| Formula | Case | Functional | Remark | Result |
|---|---|---|---|---|
| clean Ir(111) | O atom (in C10H9Co2O4; bonded to C; O-C 1.14 Å; one of 2 alike) of reacted dicobalt hexacarbonyl tert-butylacetylene (split into C10H9Co2O4 (on Ir), 2 × CO (on Ir) and H (on Ir)), adsorbate coverage of 0.63 per nm² | r2SCAN on r2SCAN+rVV10 geometries | other products may be lower | Bader atomic charge q(O) in the electronic ground state -1.12 e; range of initial-state O 1s core-level shifts among like atoms (max − min) 0.06 eV |
| unsupported 5-cation-layer slab model of the (111) surface of cubic fluorite CeO₂ (Fm-3m) | each surface carrying 3 added HF per 51 Å² | one-shot HSE06 on r2SCAN+rVV10 orbitals and geometries | not checked against measurements; sensitive to the arrangement of H | ionisation potential shift relative to the clean slab (measured from the bulk valence band maximum, averaged over the two faces) 1.29 eV |